{"compound": "Li3Mg3Ag2", "space_group": "Amm2", "system": "under biaxial strain of +2% in the (001) plane, other dimensions fixed", "method": "PBEsol", "mean density of states in a window of roughly ±0.2 eV centred on E_F [states/eV per atom]": 0.361, "total energy per atom referenced to zero strain [meV per atom]": 3.889, "half-trace of the in-plane stress tensor (compression negative) [GPa]": 1.806}
{"compound": "TaZrS3Te", "space_group": "P3m1", "method": "PBE+D3(BJ)", "mean density of states in a window of roughly ±0.2 eV centred on E_F [states/eV per atom]": 0.811}
{"compound": "L21 TiCo2Mn", "method": "LDA", "mean density of states in a window of roughly ±0.2 eV centred on E_F [states/eV per atom]": 0.579, "avg. Fermi velocity v_F [10⁵ m/s]": 2.634, "DOS spin polarization near E_F [%]": 7.66, "largest local magnetic moment (spin contribution) [μ_B]": 2.767}
{"compound": "HfTlAlBi2", "space_group": "P-4m2", "system": "biaxially strained by -0.8% in the (100) plane", "method": "LDA", "mean density of states in a window of roughly ±0.2 eV centred on E_F [states/eV per atom]": 0.692}
{"compound": "TaCd3", "space_group": "Pm-3m", "system": "+0.5% biaxial strain in the (001) plane", "method": "SCAN", "mean density of states in a window of roughly ±0.2 eV centred on E_F [states/eV per atom]": 0.343, "avg. Fermi velocity v_F [10⁵ m/s]": 5.666}
{"compound": "ZrTiSi2", "space_group": "P21/m", "system": "biaxially strained by +0.5% in the (010) plane", "method": "PBEsol", "mean density of states in a window of roughly ±0.2 eV centred on E_F [states/eV per atom]": 0.320}
{"compound": "Ti2CN", "space_group": "R-3m", "system": "+1.5% [1-100] uniaxial strain", "method": "PBE", "mean density of states in a window of roughly ±0.2 eV centred on E_F [states/eV per atom]": 0.342, "avg. Fermi velocity v_F [10⁵ m/s]": 5.819, "total energy per atom referenced to zero strain [meV per atom]": 2.866, "uniaxial stress (+ tensile, − compressive) [GPa]": 6.695}
{"compound": "GeSiCSn", "space_group": "P3m1", "system": "-2.4% strain along [11-20], no Poisson relaxation", "method": "LDA", "mean density of states in a window of roughly ±0.2 eV centred on E_F [states/eV per atom]": 0.054, "total energy per atom referenced to zero strain [meV per atom]": 7.066, "uniaxial stress (+ tensile, − compressive) [GPa]": -5.332}
{"compound": "ZrTaTe4", "space_group": "P-3m1", "system": "+1.5% strain along [11-20], no Poisson relaxation", "method": "PBE", "mean density of states in a window of roughly ±0.2 eV centred on E_F [states/eV per atom]": 0.557}
{"compound": "PdPtSi2", "space_group": "Pmn21", "method": "PW91", "mean density of states in a window of roughly ±0.2 eV centred on E_F [states/eV per atom]": 0.268}
{"compound": "PdIn", "space_group": "Pm-3m", "system": "-2% [110] uniaxial strain", "method": "LDA", "mean density of states in a window of roughly ±0.2 eV centred on E_F [states/eV per atom]": 0.355, "avg. Fermi velocity v_F [10⁵ m/s]": 10.23}
{"compound": "simple cubic Sn", "method": "PW91", "remark": "doubtful", "mean density of states in a window of roughly ±0.2 eV centred on E_F [states/eV per atom]": 0.601}
{"compound": "Ni3In2PBr", "space_group": "R3m", "system": "-1% biaxial strain in the (0001) plane", "method": "WC", "mean density of states in a window of roughly ±0.2 eV centred on E_F [states/eV per atom]": 0.469}
{"compound": "rock-salt SiC", "space_group": "Fm-3m", "method": "PBE", "mean density of states in a window of roughly ±0.2 eV centred on E_F [states/eV per atom]": 0.139, "avg. Fermi velocity v_F [10⁵ m/s]": 5.274}
{"compound": "TiNbCo4", "space_group": "F-43m", "system": "biaxially strained by +3% in the (110) plane", "method": "revPBE", "mean density of states in a window of roughly ±0.2 eV centred on E_F [states/eV per atom]": 1.614}
{"compound": "PdIrSi", "space_group": "Amm2", "method": "PBEsol", "mean density of states in a window of roughly ±0.2 eV centred on E_F [states/eV per atom]": 0.441}